Q: What does r²SCAN give for Ta₂InC (space group R3̄m)?
A: The magnetic moment is 0.0 μB/atom.

Task: estimate the r2SCAN+U+rVV10 result for Tl₂Ti₅O₁₁ (space group C2/m).
Answer: crystallographic density D_x 5.99 g/cm^3 and decomposition energy (negative if stable) 19 meV per atom

Task: estimate the r2SCAN+rVV10 result for AlGe2AsO8 (space group Immm).
Answer: heat of formation -2.1 eV per atom

Q: What does r²SCAN give for D022 WNi₃?
A: The crystallographic density D_x is 12.90 g/cm^3, the decomposition energy (negative if stable) is 28 meV per atom, the cohesive energy (E_coh) is 5.52 eV per atom and the electronic density of states at the Fermi level N(E_F) is 0.68 per eV per atom.

Task: estimate the r2SCAN+rVV10 result for Na₂La₂Th₅ (space group P3̄m1).
Answer: average volume per atom 33 A^3/atom

Task: estimate the r²SCAN result for Cs₅As₃O₁₀ (space group P4₁2₁2).
Answer: heat of formation -1.8 eV per atom

Task: estimate the r2SCAN+rVV10 result for PtGeTe (space group P2₁3).
Answer: bulk modulus B_0 127 GPa

Task: estimate the r2SCAN+rVV10 result for Sc14Se6S15 (space group P21/m).
Answer: magnetic moment 0.0 μB/atom

Q: What does r²SCAN give for the (112) surface of GaAlGeO5 (space group P21/c)?
A: The surface energy is 1.1 J m⁻².

Task: estimate the HSE06 result for MgZnS₂ (space group R3m).
Answer: magnetic moment 0.0 μB/atom

Task: estimate the r2SCAN+D4 result for TaTe2 (space group P-1).
Answer: heat of formation -0.4 eV per atom

Q: What does r²SCAN give for Zr₃Al₂Si (space group Pnma)?
A: The bulk modulus B_0 is 123 GPa.

Q: What does r²SCAN give for Mg2Mn3O8 (space group R-3m)?
A: The magnetic moment is 0.0 μB/atom.

Q: What does r²SCAN give for RbHf₅N₆ (space group P3̄m1)?
A: The average volume per atom is 13 A^3/atom.

Task: estimate the r²SCAN result for Y₆Ni₂₃ (space group P3m1).
Answer: computed band gap 0.0 eV

Task: estimate the r²SCAN result for GaHf₄S₈ (space group R3̄m).
Answer: heat of formation -1.6 eV per atom